First-principles data

| Crystal | Symmetry | System | Theory | Energy of cleavage [J/m^2] |
|---|---|---|---|---|
| rhombohedral platinum disulphide (PtS$_2$) | #166 | 2D sheet, 1-layer | DFT-LDA | 0.39 |
| rhombohedral boron monoselenide (BSe) | #166 | 2D sheet, number of layers: 4 | r2SCAN+D3(BJ) | 0.30 |